Calculated properties

Compound & System & Functional & Remark & Result \\
\hline
gaseous BMeCl & name: chloro(methyl)boron & B2GP-PLYP-D3(BJ)//ωB97X-D3(BJ) & not checked against measurements & vertical IP 8.03 eV; EA_vert 0.14 eV; adiabatic electron affinity (AEA) 0.51 eV; anion vertical detachment energy 1.05 eV \\
gaseous GeCl2(NH3) & name: amminedichlorogermanium & PBE0-D3(BJ)//ωB97X-D3(BJ) & not checked against measurements & vertical IP 9.14 eV; adiabatic IE 8.54 eV; adiabatic EA (anion relaxes to weakly associated fragments) 0.87 eV; anion VDE (anion is a weakly bound complex of fragments) 1.94 eV \\
gaseous Fe(allyl)2 & name: bis(allyl)iron & r²SCAN-D4//ωB97X-D3(BJ) & not checked against measurements & vertical IP 7.20 eV; IE_ad (rearranged cation structure) 6.78 eV \\
gaseous Mo(CO)2(PH3) & name: dicarbonyl(phosphine)molybdenum & ωB97M-V//ωB97X-D3(BJ) & not checked against measurements & vertical IP 7.21 eV; EA_vert 0.76 eV; adiabatic electron affinity (AEA) 0.81 eV; anion vertical detachment energy 0.85 eV \\
gaseous PHCl2 & name: dichlorophosphine & B2GP-PLYP-D3(BJ)//ωB97X-D3(BJ) & - & vertical IP 10.14 eV \\
gaseous Mo(C2Me2)(CO)4 & name: (2-butyne)tetracarbonylmolybdenum & B2GP-PLYP-D3(BJ)//ωB97X-D3(BJ) & not checked against measurements & vertical IP 7.61 eV; adiabatic IE 7.40 eV; EA_vert 0.47 eV; adiabatic electron affinity (AEA) 0.78 eV; anion vertical detachment energy 1.59 eV \\
gaseous PbH2 & name: lead dihydride & ωB97M-V//ωB97X-D3(BJ) & not checked against measurements & vertical IP 9.00 eV; adiabatic ionisation potential (AIP) for forming the cation as weakly bound fragments 6.72 eV; EA_vert 0.94 eV; adiabatic electron affinity (AEA) 0.98 eV; anion vertical detachment energy 0.98 eV \\
gaseous SiMeEt & name: ethyl(methyl)silicon & B2GP-PLYP-D3(BJ)//ωB97X-D3(BJ) & not checked against measurements & vertical IP 7.99 eV; adiabatic IE 7.53 eV; EA_vert 0.32 eV; anion vertical detachment energy 0.52 eV \\
gaseous RuCl(CO) & name: carbonylchlororuthenium & PBE0-D3(BJ)//ωB97X-D3(BJ) & not checked against measurements; a ground state's spin is unsure & vertical IP 9.31 eV; adiabatic IE 8.55 eV; EA_vert 2.25 eV; adiabatic electron affinity (AEA) 2.45 eV \\
gaseous AlI3 & name: aluminium triiodide & PBE0-D3(BJ)//ωB97X-D3(BJ) & - & vertical IP 9.21 eV; adiabatic IE 9.21 eV \\
gaseous Si(NHtBu)2 & name: bis(tert-butylamido)silicon & ωB97M-V//ωB97X-D3(BJ) & not checked against measurements & vertical IP 8.08 eV; adiabatic IE 7.45 eV \\
gaseous PCl & name: phosphorus monochloride & CCSD(T)//ωB97X-D3(BJ) & not checked against measurements & vertical IP 9.30 eV; adiabatic IE 9.18 eV; EA_vert 0.97 eV; adiabatic electron affinity (AEA) 1.14 eV; anion vertical detachment energy 1.25 eV \\
gaseous GeMe3(dmae) & name: (2-dimethylaminoethoxy)trimethylgermane & B2GP-PLYP-D3(BJ)//ωB97X-D3(BJ) & not checked against measurements & vertical IP 8.31 eV; adiabatic IE 7.19 eV \\
gaseous CrF3 & name: chromium trifluoride & r²SCAN-D4//ωB97X-D3(BJ) & not checked against measurements & vertical IP 11.05 eV; adiabatic IE 10.84 eV; EA_vert 1.07 eV; adiabatic electron affinity (AEA) 2.04 eV; anion vertical detachment energy 3.12 eV \\
gaseous Ir(CO)(PH3) & name: carbonyl(phosphine)iridium & r²SCAN-D4//ωB97X-D3(BJ) & not checked against measurements & vertical IP 7.79 eV; anion vertical detachment energy 1.92 eV \\
gaseous AlH2(nPr) & name: dihydrido(propyl)aluminium & PBE0-D3(BJ)//ωB97X-D3(BJ) & - & vertical IP 9.52 eV; adiabatic IE 8.56 eV \\
gaseous RuHF3 & name: trifluorohydridoruthenium & CCSD(T)//ωB97X-D3(BJ) & not checked against measurements; a ground state's spin is unsure & vertical IP 10.75 eV; adiabatic IE 10.53 eV; EA_vert 1.58 eV; adiabatic electron affinity (AEA) 3.28 eV \\
gaseous Ti(SiMe3)Cl3 & name: trichloro(trimethylsilyl)titanium & PBE0-D3(BJ)//ωB97X-D3(BJ) & not checked against measurements & vertical IP 8.47 eV; IE_ad (rearranged cation structure) 6.80 eV; EA_vert 1.70 eV; adiabatic electron affinity (AEA) 2.30 eV; anion vertical detachment energy 2.70 eV \\
gaseous HfCl3(NSi2H6) & name: trichloro(disilylamido)hafnium & PBE0-D3(BJ)//ωB97X-D3(BJ) & not checked against measurements & vertical IP 9.97 eV; adiabatic IE 9.36 eV; EA_vert 0.29 eV; adiabatic electron affinity (AEA) 0.95 eV; anion vertical detachment energy 2.26 eV \\
gaseous BF(OH2) & name: aquafluoroboron & B2GP-PLYP-D3(BJ)//ωB97X-D3(BJ) & not checked against measurements; the neutral has a lower form & vertical IP 10.40 eV; adiabatic IE 7.87 eV; adiabatic EA (anion relaxes to weakly associated fragments) 2.47 eV \\
gaseous ReBr5 & name: rhenium pentabromide & ωB97M-V//ωB97X-D3(BJ) & not checked against measurements; far from the other functionals & vertical IP 9.22 eV; adiabatic IE 9.18 eV; adiabatic electron affinity (AEA) 4.09 eV; anion vertical detachment energy 4.59 eV \\
gaseous Sn(iPr)(NMe2)2 & name: bis(dimethylamido)(isopropyl)tin & PBE0-D3(BJ)//ωB97X-D3(BJ) & not checked against measurements & vertical IP 6.41 eV; adiabatic IE 5.96 eV; EA_vert 1.19 eV; adiabatic electron affinity (AEA) 1.87 eV; anion vertical detachment energy 2.16 eV \\
gaseous Mo(allyl) & name: (allyl)molybdenum & PBE0-D3(BJ)//ωB97X-D3(BJ) & not checked against measurements & vertical IP 6.53 eV; adiabatic IE 6.02 eV; EA_vert 0.59 eV \\
gaseous NCl & name: nitrogen monochloride & ωB97M-V//ωB97X-D3(BJ) & not checked against measurements & vertical IP 11.09 eV; adiabatic IE 10.81 eV; EA_vert 0.49 eV \\